Simulation summary

tetragonal Nb3Cr (P4/mmm, no. 123) by SevenNet-l3i5 (machine-learned potential) (remark: without LO-TO splitting) -> top zone-centre optical mode 247 cm-1
cubic ZrRuFeSi (F-43m, no. 216) by PBEsol (remark: without LO-TO splitting) -> top zone-centre optical mode 277 cm-1
antiperovskite Sr3SnO, biaxially strained by -2.4% in the (001) plane by MACE-MPA-0 (machine-learned potential) (remark: without LO-TO splitting) -> top zone-centre optical mode 255 cm-1
trigonal Sr2CN2F2 (P-3m1, no. 164), +1% uniaxial deformation along [1-100], cell otherwise fixed by r2SCAN (remark: without LO-TO splitting) -> top zone-centre optical mode 2114 cm-1
tetragonal MgHfN2 (I41/amd, no. 141) by MACE-MPA-0 (machine-learned potential) (remark: without LO-TO splitting) -> top zone-centre optical mode 481 cm-1
monoclinic CsRbH4N2 (Pm, no. 6), biaxially strained by -1.5% in the (001) plane by PBEsol (remark: without LO-TO splitting) -> top zone-centre optical mode 3345 cm-1
orthorhombic Nb2Ti2CN2 (Imm2, no. 44) by SevenNet-0 (machine-learned potential) (remark: without LO-TO splitting) -> top zone-centre optical mode 650 cm-1
tetragonal AgCu2I4 (P-42m, no. 111) by HSE06 (remark: without LO-TO splitting) -> top zone-centre optical mode 147 cm-1
tetragonal ordered Sc0.8Al0.2N (I4/m, no. 87) by PBEsol (remark: without LO-TO splitting) -> top zone-centre optical mode 593 cm-1
rhombohedral Mg2YNbO6 (R3, no. 146), same cell size and shape as Mg2ScNbO6 by PBEsol (remark: without LO-TO splitting) -> top zone-centre optical mode 755 cm-1
monoclinic Cu2Al2S3Te (C2, no. 5) by r2SCAN (remark: without LO-TO splitting) -> top zone-centre optical mode 426 cm-1
ZnAl2Te4 (I-4) by PBEsol (remark: without LO-TO splitting) -> top zone-centre optical mode 324 cm-1